Calculated properties

Calculations on Pb2GeSiO8 (space group P3) with DFT (PBEsol) yield a formation enthalpy of -1.4 eV/atom.
With HSE06@PBE, we obtain for Zn4S2SeTe (space group Pmm2) a calculated direct band gap of 2.131 eV.
Calculations on Ge2SeTe (space group R-3m) (at 1 GPa) with DFT (PBE) yield a lattice parameter a of 4.108 Å, a c lattice constant of 20.06 Å, a mass density of 5.981 g/cm3, an average distance from each atom to its closest neighbor of 2.871 Å, a shortest bond length from Te to its first coordination sphere of 2.966 Å and a distance from Te to its farthest first-shell neighbor of 2.966 Å.
With B3PW91, we obtain for SnGeSi6 (space group R3m) (+1.2% biaxial strain in the (0001) plane) a calculated direct band gap of 1.118 eV.